Relaxed structures from a DFT study of interstitial He at the Si core of the basal 90° Shockley partial in SiC (P63mc)

They can include metastable forms and reference structures, such as a clean host or a free molecule. Learned potentials proposed many of the starting structures, and made any amorphous part.

The defect in the dipole's cell (C448HeSi448, charge -1, net moment 1 μB), relaxed in r2SCAN:
897
Lattice="19.5304 -20.1947 -1.4829 17.7455 20.1947 1.5496 0 0 12.3107" pbc="T T T"
C 7.012 -2.983 -0.082
Si 5.334 -2.256 -0.097
C 19.123 -17.962 -0.01
Si 20.915 -17.342 -0.018
C 15.724 -15.382 0.01
C 20.996 -15.447 0.001
Si 17.487 -14.778 0.009
Si 22.785 -14.826 0.003
C 17.513 -12.89 0.022
C 22.82 -12.921 0.025
Si 15.744 -12.269 0.023
Si 21.047 -12.284 0.025
Si 26.391 -12.314 0.046
C 10.428 -10.421 0.025
C 15.738 -10.39 0.036
C 21.052 -10.39 0.039
C 26.398 -10.399 0.049
Si 13.963 -9.779 0.036
Si 19.272 -9.757 0.041
Si 24.616 -9.751 0.046
C 8.646 -7.957 0.005
Si 10.418 -7.361 0.037
Si 6.934 -4.857 -0.031
Si 28.149 -4.602 0.021
C 33.72 -2.792 0.036
C 28.09 -2.674 -0.034
C 13.938 -7.9 0.051
C 19.245 -7.862 0.055
C 24.605 -7.84 0.055
C 29.968 -7.821 0.055
Si 15.693 -7.258 0.058
Si 21.017 -7.231 0.057
Si 26.387 -7.186 0.056
C 10.41 -5.511 0.061
C 15.639 -5.374 0.078
C 20.959 -5.341 0.07
C 26.359 -5.277 0.059
C 31.793 -5.285 0.061
Si 12.136 -4.82 0.081
Si 17.387 -4.727 0.078
Si 22.728 -4.695 0.071
C 12.081 -2.935 0.127
C 17.27 -2.835 0.096
C 22.607 -2.803 0.085
Si 15.477 -2.218 0.112
Si 20.784 -2.187 0.088
Si 26.163 -2.097 0.051
Si 31.948 -2.122 0.057
C 15.25 -0.333 0.138
C 20.565 -0.304 0.101
C 25.745 -0.249 0.118
C 32.199 -0.212 0.053
Si 18.764 0.322 0.104
Si 24.002 0.355 0.099
Si 10.318 -2.41 0.155
Si 13.425 0.279 0.19
He 30.161 -0.99 0.262
C 9.897 -0.576 0.452
C 8.31 -0.561 1.104
Si 7.889 -2.394 1.443
C 2.939 -0.318 1.428
C 28.377 -0.223 1.432
Si 4.764 0.292 1.375
C 4.946 2.183 1.438
Si 6.784 2.767 1.442
Si 18.272 -17.322 1.536
C 23.666 -15.471 1.538
C 18.348 -15.43 1.545
Si 20.124 -14.806 1.545
Si 7.766 -7.356 1.538
C 7.778 -5.499 1.522
C 4.439 -2.878 1.454
Si 2.716 -2.214 1.463
C 34.906 -0.28 1.539
Si 36.701 0.34 1.53
Si 33.42 2.938 1.549
Si 28.189 2.983 1.528
C 6.826 4.676 1.497
C 28.188 4.844 1.548
Si 10.428 10.444 1.545
C 15.798 12.314 1.539
C 21.099 12.28 1.537
Si 17.582 12.934 1.535
Si 22.871 12.882 1.536
Si 12.231 12.996 1.545
C 17.642 14.827 1.519
C 22.908 14.76 1.515
Si 14.085 15.502 1.528
Si 19.433 15.452 1.51
C 19.556 17.35 1.483
Si 17.811 18 1.492
Si 14.853 -14.756 1.55
C 14.866 -12.878 1.562
C 20.16 -12.908 1.562
C 25.492 -12.946 1.578
Si 13.094 -12.272 1.561
Si 18.391 -12.274 1.565
Si 23.716 -12.296 1.569
C 13.088 -10.405 1.571
C 18.391 -10.388 1.578
C 23.724 -10.393 1.582
Si 11.312 -9.811 1.567
Si 16.614 -9.761 1.579
Si 21.941 -9.755 1.582
Si 27.289 -9.748 1.592
C 11.3 -7.948 1.576
C 16.585 -7.872 1.594
C 21.921 -7.853 1.594
C 27.288 -7.824 1.594
Si 13.051 -7.299 1.591
Si 18.348 -7.241 1.597
Si 23.699 -7.214 1.596
Si 29.071 -7.166 1.591
C 13.015 -5.425 1.616
C 18.288 -5.355 1.613
C 23.652 -5.317 1.607
C 29.065 -5.235 1.583
Si 9.54 -4.921 1.601
Si 14.748 -4.752 1.622
Si 20.047 -4.714 1.613
Si 25.433 -4.655 1.608
Si 30.878 -4.603 1.596
C 14.646 -2.859 1.65
C 19.924 -2.823 1.626
C 25.335 -2.755 1.627
C 30.893 -2.661 1.6
Si 18.119 -2.201 1.634
Si 23.475 -2.161 1.627
Si 34.671 -2.172 1.562
Si 28.873 -2.071 1.567
C 17.911 -0.316 1.645
Si 21.415 0.333 1.643
Si 26.622 0.394 1.636
C 10.511 2.085 1.647
C 15.936 2.203 1.637
C 21.25 2.226 1.616
C 26.478 2.294 1.584
C 31.67 2.397 1.55
Si 12.305 2.77 1.642
Si 17.701 2.837 1.622
Si 22.995 2.866 1.608
C 12.239 4.674 1.6
C 17.615 4.727 1.597
C 22.925 4.752 1.589
Si 8.631 5.288 1.561
Si 14.022 5.334 1.596
Si 19.382 5.363 1.59
Si 24.674 5.412 1.581
Si 29.953 5.449 1.556
C 8.639 7.22 1.555
C 13.993 7.242 1.575
C 19.34 7.257 1.573
C 24.646 7.288 1.571
C 29.956 7.32 1.568
Si 12.205 7.869 1.569
Si 17.56 7.88 1.572
Si 22.873 7.885 1.57
Si 28.181 7.913 1.567
C 12.206 9.782 1.554
C 17.55 9.772 1.556
C 22.857 9.76 1.558
Si 15.776 10.412 1.554
Si 21.09 10.392 1.554
Si 26.397 10.373 1.564
C 9.556 -3.09 1.665
Si 12.864 -2.261 1.675
C 23.212 -0.284 1.659
Si 16.102 0.309 1.666
Si 31.51 0.545 1.678
C 12.575 -0.377 1.756
Si 10.705 0.185 1.89
Si 7.494 0.205 2.752
Si 29.398 0.572 2.753
C 5.624 -0.361 2.885
Si 6.934 -4.857 3.047
C 7.012 -2.983 2.996
Si 5.334 -2.256 2.981
Si 2.084 0.322 2.978
C 7.69 2.104 2.971
C 2.254 2.215 2.998
C 29.059 2.388 3.043
Si 4.065 2.827 2.987
Si 5.936 5.333 3.038
Si 22.07 15.419 3.046
C 16.897 17.367 3.037
C 19.127 -17.964 3.072
Si 20.917 -17.342 3.062
C 15.705 -15.413 3.086
C 20.997 -15.448 3.08
Si 17.476 -14.794 3.087
Si 22.785 -14.826 3.082
C 17.507 -12.901 3.1
C 22.82 -12.921 3.104
Si 15.742 -12.269 3.104
Si 21.047 -12.284 3.104
Si 26.391 -12.314 3.124
C 10.428 -10.42 3.101
C 15.738 -10.391 3.116
C 21.052 -10.39 3.118
C 26.398 -10.399 3.128
Si 13.962 -9.779 3.114
Si 19.272 -9.757 3.12
Si 24.616 -9.751 3.124
C 8.646 -7.957 3.082
C 13.938 -7.9 3.128
C 19.246 -7.862 3.134
C 24.606 -7.839 3.133
C 29.969 -7.822 3.131
Si 10.418 -7.361 3.115
Si 15.693 -7.258 3.136
Si 21.017 -7.231 3.136
Si 26.387 -7.187 3.136
C 10.409 -5.511 3.138
C 20.959 -5.342 3.149
C 26.361 -5.278 3.146
C 31.799 -5.296 3.115
Si 22.728 -4.695 3.15
Si 28.152 -4.608 3.14
C 33.731 -2.803 3.097
Si 31.956 -2.116 3.107
C 32.367 -0.249 3.123
Si 34.108 0.36 3.097
C 23.884 2.249 3.144
C 34.245 2.257 3.088
Si 9.547 2.693 3.139
Si 25.607 2.918 3.126
Si 30.806 2.999 3.086
C 9.531 4.627 3.118
C 14.936 4.712 3.14
C 20.277 4.735 3.131
C 25.562 4.796 3.109
C 30.83 4.855 3.102
Si 11.323 5.299 3.13
Si 16.711 5.354 3.133
Si 22.036 5.374 3.124
Si 27.312 5.445 3.093
C 11.312 7.222 3.109
C 16.671 7.254 3.113
C 21.997 7.262 3.11
C 27.299 7.313 3.102
Si 9.533 7.868 3.094
Si 14.885 7.877 3.111
Si 20.222 7.88 3.109
Si 25.524 7.9 3.106
C 9.536 9.79 3.084
C 14.881 9.777 3.095
C 20.208 9.765 3.095
C 25.512 9.764 3.102
Si 13.103 10.425 3.09
Si 18.439 10.404 3.092
Si 23.739 10.378 3.095
C 13.122 12.338 3.078
C 18.457 12.3 3.076
C 23.739 12.253 3.08
Si 20.234 12.916 3.072
Si 14.916 12.953 3.075
C 14.971 14.849 3.061
C 20.289 14.806 3.052
Si 16.775 15.47 3.055
C 15.639 -5.374 3.156
Si 12.135 -4.821 3.159
Si 17.386 -4.727 3.156
C 12.081 -2.935 3.204
C 17.269 -2.835 3.173
C 22.606 -2.805 3.164
C 28.091 -2.683 3.157
Si 10.318 -2.41 3.232
Si 15.476 -2.218 3.189
Si 20.784 -2.189 3.165
Si 26.204 -2.099 3.189
C 15.249 -0.333 3.215
C 20.563 -0.307 3.175
C 25.926 -0.225 3.247
Si 18.764 0.321 3.179
Si 24.084 0.362 3.194
C 13.245 2.171 3.192
C 18.604 2.215 3.162
Si 15.019 2.819 3.172
Si 20.36 2.848 3.151
Si 13.425 0.279 3.267
C 9.896 -0.576 3.53
C 8.309 -0.561 4.181
C 29.702 -0.204 4.449
C 4.439 -2.878 4.532
Si 7.889 -2.394 4.521
Si 2.716 -2.214 4.541
C 2.939 -0.318 4.508
Si 4.764 0.292 4.454
C 4.947 2.183 4.517
Si 6.784 2.767 4.521
Si 18.26 -17.329 4.612
C 23.666 -15.471 4.617
C 18.341 -15.436 4.623
Si 14.841 -14.773 4.626
Si 20.12 -14.81 4.622
C 14.862 -12.889 4.638
C 20.157 -12.911 4.639
Si 13.094 -12.272 4.64
Si 18.388 -12.28 4.642
Si 23.716 -12.295 4.648
C 13.089 -10.404 4.65
Si 11.312 -9.811 4.644
Si 7.765 -7.356 4.615
C 7.778 -5.499 4.6
Si 34.674 -2.177 4.634
Si 29.211 -2.047 4.603
C 34.932 -0.286 4.636
Si 36.714 0.337 4.62
Si 31.482 0.385 4.619
C 31.615 2.287 4.616
Si 33.385 2.891 4.625
Si 28.194 2.984 4.602
C 6.826 4.676 4.575
C 28.193 4.849 4.621
Si 8.631 5.288 4.639
Si 24.677 5.407 4.648
Si 29.953 5.456 4.64
C 8.639 7.22 4.633
C 24.648 7.285 4.643
C 29.957 7.325 4.65
Si 12.206 7.869 4.646
Si 17.56 7.88 4.649
Si 22.874 7.884 4.645
Si 28.181 7.914 4.643
C 12.206 9.782 4.63
C 17.55 9.772 4.634
C 22.858 9.759 4.635
Si 10.429 10.443 4.622
Si 15.776 10.412 4.63
Si 21.09 10.392 4.631
Si 26.397 10.373 4.641
C 15.798 12.314 4.615
C 21.099 12.28 4.614
Si 17.583 12.934 4.612
Si 22.871 12.882 4.614
Si 12.234 12.991 4.611
C 17.643 14.826 4.595
C 22.908 14.76 4.593
Si 14.091 15.498 4.597
Si 19.434 15.452 4.587
C 19.558 17.349 4.56
Si 17.815 17.999 4.569
C 18.023 19.895 4.552
C 25.492 -12.946 4.656
C 18.389 -10.391 4.656
C 23.725 -10.392 4.66
Si 16.614 -9.762 4.657
Si 21.941 -9.755 4.66
Si 27.29 -9.747 4.67
C 11.3 -7.948 4.654
C 16.585 -7.873 4.672
C 21.922 -7.853 4.672
C 27.292 -7.823 4.673
Si 13.051 -7.3 4.669
Si 18.348 -7.241 4.675
Si 23.7 -7.212 4.674
Si 29.077 -7.172 4.673
C 13.015 -5.425 4.694
C 18.287 -5.355 4.691
C 23.652 -5.317 4.686
C 29.09 -5.248 4.668
Si 9.54 -4.921 4.679
Si 14.747 -4.752 4.699
Si 20.046 -4.714 4.691
Si 25.43 -4.651 4.689
Si 30.922 -4.654 4.662
C 9.556 -3.09 4.743
C 14.646 -2.859 4.727
C 19.923 -2.823 4.703
C 25.322 -2.756 4.712
C 31.003 -2.759 4.651
Si 18.118 -2.201 4.711
Si 23.473 -2.16 4.706
C 17.91 -0.317 4.721
C 23.219 -0.284 4.714
Si 16.102 0.309 4.743
Si 21.42 0.333 4.705
C 10.511 2.085 4.724
C 15.936 2.203 4.714
C 21.253 2.226 4.688
C 26.454 2.367 4.678
Si 12.305 2.77 4.719
Si 17.701 2.837 4.698
Si 22.999 2.866 4.681
C 12.239 4.674 4.677
C 17.615 4.727 4.674
C 22.926 4.752 4.662
Si 14.022 5.334 4.674
Si 19.382 5.363 4.667
C 13.993 7.242 4.653
C 19.34 7.257 4.65
Si 12.864 -2.261 4.752
C 12.574 -0.377 4.834
Si 26.661 0.51 4.874
Si 10.705 0.185 4.967
Si 7.494 0.205 5.83
C 5.623 -0.362 5.964
Si 28.815 0.528 5.967
C 7.69 2.104 6.049
C 19.117 -17.967 6.148
Si 20.911 -17.345 6.139
Si 6.933 -4.857 6.125
C 7.011 -2.983 6.074
Si 5.334 -2.256 6.059
Si 2.086 0.321 6.061
C 2.255 2.214 6.078
C 29.029 2.387 6.131
Si 4.065 2.826 6.066
Si 5.936 5.333 6.116
Si 20.233 12.916 6.15
C 14.972 14.846 6.137
C 20.288 14.806 6.13
Si 22.069 15.419 6.124
Si 16.776 15.468 6.131
C 16.9 17.364 6.112
C 20.993 -15.45 6.157
C 15.699 -15.42 6.163
Si 17.47 -14.799 6.164
Si 22.783 -14.827 6.159
C 17.504 -12.905 6.177
C 22.819 -12.922 6.181
Si 15.74 -12.274 6.179
Si 21.045 -12.286 6.181
Si 26.392 -12.314 6.202
C 10.428 -10.421 6.179
C 15.737 -10.394 6.192
C 21.052 -10.391 6.195
C 26.399 -10.398 6.206
Si 13.962 -9.779 6.192
Si 19.272 -9.759 6.197
Si 24.619 -9.748 6.201
C 8.646 -7.958 6.16
C 13.938 -7.9 6.206
C 19.246 -7.863 6.211
C 24.612 -7.832 6.211
C 29.972 -7.828 6.211
Si 10.418 -7.362 6.192
Si 15.692 -7.258 6.213
Si 21.017 -7.231 6.213
Si 26.396 -7.176 6.212
C 10.409 -5.511 6.216
C 15.638 -5.374 6.234
C 20.958 -5.341 6.226
C 26.378 -5.257 6.219
C 31.811 -5.316 6.202
Si 12.135 -4.821 6.236
Si 17.386 -4.727 6.233
Si 22.727 -4.694 6.227
Si 28.176 -4.566 6.196
C 22.603 -2.803 6.24
C 33.742 -2.808 6.178
C 28.169 -2.589 6.17
Si 20.783 -2.187 6.241
Si 26.205 -2.064 6.244
Si 31.971 -2.144 6.182
C 20.566 -0.305 6.244
C 32.282 -0.261 6.16
Si 34.066 0.353 6.162
C 18.604 2.215 6.237
C 34.226 2.246 6.164
C 23.869 2.253 6.223
Si 9.548 2.693 6.216
Si 15.019 2.819 6.249
Si 20.36 2.847 6.226
Si 30.778 2.94 6.156
Si 25.583 2.951 6.212
C 9.532 4.627 6.195
C 14.936 4.712 6.217
C 20.277 4.735 6.207
C 25.552 4.82 6.191
C 30.823 4.819 6.172
Si 11.323 5.299 6.208
Si 16.711 5.354 6.21
Si 22.036 5.374 6.199
Si 27.31 5.449 6.166
C 11.313 7.222 6.187
C 16.672 7.254 6.191
C 21.998 7.262 6.186
C 27.299 7.316 6.178
Si 9.533 7.868 6.172
Si 14.886 7.876 6.189
Si 20.223 7.88 6.186
Si 25.523 7.9 6.181
C 9.537 9.789 6.161
C 14.881 9.776 6.172
C 20.207 9.765 6.173
C 25.511 9.765 6.179
Si 13.103 10.424 6.166
Si 18.438 10.404 6.17
Si 23.739 10.378 6.172
C 13.122 12.337 6.152
C 18.456 12.3 6.153
C 23.738 12.254 6.157
Si 14.916 12.951 6.151
C 12.081 -2.935 6.282
C 17.269 -2.835 6.25
Si 10.318 -2.41 6.31
Si 15.476 -2.218 6.267
C 15.249 -0.333 6.292
C 25.787 -0.23 6.337
Si 13.425 0.279 6.345
Si 18.765 0.322 6.252
Si 24.032 0.359 6.273
C 13.245 2.172 6.27
C 9.896 -0.576 6.607
C 8.31 -0.561 7.259
C 29.661 -0.194 7.542
Si 4.764 0.291 7.533
C 4.438 -2.878 7.611
Si 7.889 -2.394 7.599
Si 2.714 -2.214 7.62
C 2.939 -0.319 7.589
C 4.947 2.182 7.595
Si 6.784 2.767 7.599
C 19.558 17.348 7.638
Si 17.814 17.997 7.648
C 18.028 19.893 7.639
Si 18.253 -17.33 7.688
C 23.665 -15.472 7.693
C 18.337 -15.438 7.7
Si 14.839 -14.775 7.703
Si 20.117 -14.811 7.699
C 14.862 -12.891 7.716
C 20.156 -12.912 7.716
C 25.492 -12.946 7.733
Si 13.093 -12.274 7.715
Si 18.386 -12.281 7.719
Si 23.716 -12.295 7.724
C 13.088 -10.406 7.727
C 18.389 -10.392 7.732
C 23.725 -10.39 7.736
Si 11.312 -9.812 7.722
Si 16.613 -9.763 7.734
Si 21.942 -9.754 7.736
Si 27.291 -9.746 7.747
C 11.299 -7.949 7.732
C 16.584 -7.874 7.749
C 21.923 -7.852 7.749
C 27.294 -7.82 7.749
Si 7.765 -7.356 7.693
Si 13.051 -7.3 7.747
Si 29.077 -7.167 7.745
C 7.778 -5.499 7.678
C 29.089 -5.235 7.736
Si 30.921 -4.653 7.738
C 31.002 -2.758 7.725
Si 34.67 -2.18 7.716
Si 29.209 -2.033 7.681
C 34.896 -0.287 7.706
Si 36.694 0.335 7.694
Si 31.423 0.386 7.671
C 31.602 2.278 7.693
Si 33.37 2.885 7.702
Si 28.172 3.002 7.681
C 6.826 4.676 7.652
C 22.923 4.757 7.74
C 28.186 4.861 7.701
Si 8.631 5.288 7.717
Si 19.383 5.363 7.744
Si 24.669 5.423 7.728
Si 29.953 5.446 7.711
C 8.639 7.22 7.71
C 13.994 7.242 7.73
C 19.341 7.257 7.728
C 24.644 7.296 7.722
C 29.958 7.319 7.724
Si 12.206 7.868 7.724
Si 17.561 7.88 7.727
Si 22.872 7.888 7.723
Si 28.181 7.913 7.72
C 12.208 9.781 7.708
C 17.55 9.772 7.712
C 22.856 9.762 7.713
Si 10.43 10.44 7.701
Si 15.776 10.411 7.708
Si 21.089 10.393 7.709
Si 26.397 10.372 7.718
C 15.797 12.313 7.693
C 21.098 12.281 7.692
Si 17.582 12.933 7.69
Si 22.87 12.882 7.692
Si 12.239 12.98 7.693
C 17.643 14.826 7.674
C 22.907 14.76 7.671
Si 14.097 15.491 7.677
Si 19.434 15.451 7.665
Si 18.347 -7.241 7.752
Si 23.702 -7.21 7.751
C 13.015 -5.425 7.771
C 18.287 -5.355 7.768
C 23.655 -5.314 7.761
Si 9.54 -4.921 7.757
Si 14.747 -4.752 7.777
Si 20.045 -4.713 7.767
Si 25.436 -4.645 7.761
C 9.556 -3.09 7.82
C 14.647 -2.859 7.805
C 19.921 -2.822 7.779
C 25.333 -2.754 7.775
Si 12.864 -2.261 7.83
Si 18.117 -2.201 7.788
Si 23.472 -2.156 7.777
C 17.911 -0.315 7.796
C 23.183 -0.284 7.798
Si 16.102 0.309 7.82
Si 21.402 0.334 7.788
C 10.512 2.085 7.802
C 15.936 2.203 7.791
C 21.244 2.228 7.767
C 26.433 2.384 7.751
Si 12.305 2.77 7.797
Si 17.701 2.837 7.775
Si 22.988 2.869 7.757
C 12.239 4.674 7.755
C 17.616 4.727 7.752
Si 14.023 5.334 7.751
C 12.575 -0.377 7.912
Si 26.65 0.516 7.888
Si 10.705 0.185 8.045
Si 7.495 0.205 8.908
C 5.625 -0.362 9.041
Si 28.804 0.534 9.043
Si 5.334 -2.256 9.137
Si 2.078 0.321 9.137
C 7.691 2.104 9.127
Si 4.064 2.825 9.142
C 19.116 -17.965 9.223
Si 20.911 -17.344 9.215
C 15.698 -15.417 9.241
C 20.994 -15.45 9.233
Si 17.471 -14.797 9.242
Si 22.784 -14.827 9.236
C 8.646 -7.957 9.238
Si 6.934 -4.857 9.202
C 7.012 -2.983 9.151
C 28.155 -2.604 9.234
C 32.243 -0.256 9.234
Si 34.036 0.354 9.239
C 2.251 2.213 9.154
C 34.217 2.245 9.24
C 29.017 2.395 9.208
Si 30.77 2.941 9.23
C 30.821 4.819 9.248
Si 5.936 5.332 9.193
Si 27.305 5.457 9.244
Si 9.533 7.867 9.25
C 9.537 9.788 9.239
Si 13.105 10.422 9.246
Si 18.438 10.404 9.248
C 13.125 12.332 9.235
C 18.455 12.3 9.232
C 23.738 12.254 9.235
Si 20.233 12.917 9.228
Si 14.917 12.95 9.231
C 14.973 14.845 9.219
C 20.288 14.806 9.209
Si 22.069 15.419 9.202
Si 16.776 15.469 9.211
C 16.898 17.366 9.193
C 17.505 -12.903 9.256
C 22.819 -12.922 9.258
Si 15.739 -12.273 9.256
Si 21.046 -12.285 9.257
Si 26.392 -12.314 9.279
C 10.428 -10.421 9.258
C 15.737 -10.393 9.27
C 21.052 -10.391 9.271
C 26.399 -10.398 9.282
Si 13.962 -9.78 9.269
Si 19.272 -9.757 9.273
Si 24.618 -9.748 9.279
C 13.938 -7.9 9.284
C 19.245 -7.862 9.287
C 24.611 -7.834 9.288
C 29.971 -7.826 9.285
Si 10.418 -7.362 9.27
Si 15.693 -7.258 9.29
Si 21.017 -7.231 9.29
Si 26.395 -7.179 9.289
C 10.409 -5.511 9.294
C 15.639 -5.374 9.311
C 20.957 -5.341 9.302
C 26.375 -5.263 9.293
C 31.808 -5.311 9.282
Si 12.135 -4.821 9.314
Si 17.386 -4.726 9.311
Si 22.726 -4.695 9.302
Si 28.17 -4.574 9.268
C 17.27 -2.834 9.329
C 22.599 -2.805 9.312
C 33.734 -2.805 9.26
Si 15.477 -2.218 9.345
Si 20.779 -2.187 9.317
Si 26.197 -2.071 9.31
Si 31.96 -2.14 9.261
C 20.552 -0.305 9.325
Si 18.759 0.322 9.333
Si 24.019 0.36 9.337
C 13.245 2.172 9.348
C 18.601 2.216 9.316
C 23.858 2.256 9.299
Si 9.548 2.693 9.294
Si 15.02 2.819 9.327
Si 20.357 2.849 9.305
Si 25.565 2.968 9.277
C 9.532 4.627 9.273
C 14.937 4.712 9.295
C 20.277 4.736 9.286
C 25.546 4.833 9.267
Si 11.324 5.299 9.285
Si 16.712 5.354 9.288
Si 22.036 5.376 9.279
C 11.313 7.223 9.265
C 16.672 7.253 9.269
C 21.998 7.264 9.266
C 27.297 7.321 9.257
Si 14.887 7.876 9.267
Si 20.222 7.88 9.265
Si 25.522 7.901 9.262
C 14.882 9.776 9.25
C 20.207 9.765 9.251
C 25.511 9.766 9.258
Si 23.738 10.379 9.25
C 12.081 -2.935 9.36
Si 10.319 -2.41 9.388
C 15.251 -0.333 9.37
C 25.79 -0.231 9.386
Si 13.426 0.279 9.422
C 9.897 -0.576 9.685
C 8.31 -0.561 10.337
C 29.612 -0.197 10.628
Si 4.764 0.292 10.609
C 4.438 -2.878 10.688
Si 7.89 -2.394 10.676
Si 2.715 -2.214 10.697
Si 29.177 -2.06 10.743
C 2.939 -0.319 10.663
C 4.946 2.183 10.672
Si 6.784 2.767 10.676
C 6.826 4.676 10.73
C 22.908 14.76 10.749
Si 19.432 15.452 10.744
C 19.554 17.35 10.717
Si 17.809 17.999 10.728
C 18.011 19.894 10.715
Si 18.263 -17.325 10.764
C 23.665 -15.471 10.771
C 18.344 -15.432 10.777
Si 14.842 -14.769 10.782
Si 20.122 -14.808 10.776
C 14.861 -12.886 10.794
C 20.158 -12.909 10.793
C 25.492 -12.946 10.811
Si 13.093 -12.273 10.793
Si 18.39 -12.275 10.795
Si 23.716 -12.295 10.801
C 13.088 -10.405 10.805
C 18.39 -10.388 10.809
C 23.724 -10.392 10.813
Si 11.312 -9.811 10.8
Si 16.614 -9.761 10.811
Si 21.941 -9.755 10.814
Si 27.29 -9.747 10.824
C 11.3 -7.948 10.809
C 16.585 -7.872 10.827
C 21.92 -7.854 10.826
C 27.291 -7.823 10.827
Si 7.766 -7.356 10.771
Si 13.051 -7.299 10.824
Si 18.348 -7.241 10.829
Si 23.698 -7.214 10.828
Si 29.076 -7.171 10.82
C 7.778 -5.499 10.755
C 13.015 -5.425 10.849
C 18.288 -5.354 10.846
C 23.649 -5.32 10.837
C 29.086 -5.246 10.807
Si 9.54 -4.921 10.834
Si 20.047 -4.713 10.845
Si 25.427 -4.657 10.832
Si 30.915 -4.645 10.818
C 25.309 -2.768 10.834
C 30.988 -2.746 10.811
Si 23.461 -2.158 10.848
Si 34.658 -2.173 10.797
C 34.87 -0.28 10.788
Si 36.682 0.338 10.773
Si 31.395 0.398 10.76
C 21.244 2.228 10.847
C 31.597 2.284 10.771
C 26.415 2.407 10.812
Si 22.989 2.869 10.839
Si 33.369 2.888 10.78
Si 28.165 3.015 10.751
C 12.239 4.674 10.833
C 17.615 4.727 10.83
C 22.923 4.755 10.821
C 28.184 4.866 10.779
Si 8.631 5.288 10.794
Si 14.023 5.334 10.829
Si 19.383 5.363 10.823
Si 24.672 5.415 10.814
Si 29.953 5.449 10.787
C 8.639 7.22 10.788
C 13.993 7.242 10.808
C 19.34 7.257 10.806
C 24.646 7.29 10.805
C 29.957 7.32 10.801
Si 12.206 7.869 10.802
Si 17.56 7.88 10.805
Si 22.873 7.886 10.803
Si 28.181 7.913 10.799
C 12.207 9.782 10.787
C 17.55 9.772 10.79
C 22.857 9.76 10.791
Si 10.429 10.441 10.777
Si 15.775 10.412 10.787
Si 21.09 10.393 10.787
Si 26.397 10.372 10.797
C 15.796 12.315 10.774
C 21.099 12.281 10.77
Si 17.582 12.935 10.769
Si 22.871 12.882 10.77
Si 12.238 12.982 10.772
C 17.641 14.828 10.754
Si 14.093 15.493 10.756
Si 14.748 -4.752 10.855
C 9.556 -3.09 10.898
C 14.647 -2.859 10.883
C 19.924 -2.821 10.859
Si 12.864 -2.26 10.907
Si 18.119 -2.2 10.867
C 17.912 -0.315 10.879
C 23.174 -0.284 10.869
Si 16.102 0.309 10.9
Si 21.397 0.334 10.863
Si 26.567 0.546 10.928
C 10.512 2.085 10.88
C 15.936 2.203 10.87
Si 12.305 2.77 10.875
Si 17.701 2.837 10.855
C 12.575 -0.377 10.989
Si 10.706 0.185 11.122
Si 7.495 0.205 11.985
Si 28.634 0.57 12.009
C 5.624 -0.362 12.118
Si 2.081 0.322 12.21
C 7.69 2.104 12.204
C 2.253 2.214 12.23
Si 4.064 2.826 12.219
Si 34.024 0.372 12.333
C 34.229 2.259 12.318
C 29.021 2.377 12.283
Si 30.784 2.945 12.312
C 30.819 4.822 12.325
Si 5.936 5.333 12.27
Si 27.308 5.449 12.329
C 11.313 7.222 12.342
C 16.671 7.254 12.347
C 21.997 7.262 12.344
C 27.298 7.315 12.337
Si 9.533 7.868 12.328
Si 14.885 7.877 12.344
Si 20.222 7.88 12.343
Si 25.523 7.9 12.341
C 9.537 9.79 12.317
C 14.88 9.778 12.328
C 20.207 9.765 12.328
C 25.512 9.765 12.336
Si 13.102 10.426 12.326
Si 18.438 10.404 12.326
Si 23.739 10.378 12.328
C 13.12 12.342 12.317
C 18.456 12.3 12.309
C 23.738 12.254 12.313
Si 20.233 12.917 12.306
Si 14.915 12.954 12.311
C 20.288 14.806 12.286
C 14.967 14.851 12.301
Si 22.069 15.419 12.279
Si 16.772 15.472 12.291
C 16.889 17.37 12.273
C 13.245 2.172 12.425
C 18.603 2.215 12.396
C 23.865 2.252 12.381
Si 9.548 2.693 12.372
Si 15.02 2.819 12.405
Si 20.359 2.847 12.386
Si 25.585 2.937 12.371
C 9.532 4.627 12.351
C 14.936 4.712 12.373
C 20.277 4.735 12.365
C 25.554 4.81 12.358
Si 11.323 5.299 12.363
Si 16.711 5.354 12.366
Si 22.036 5.374 12.359
C 18.019 19.895 13.783
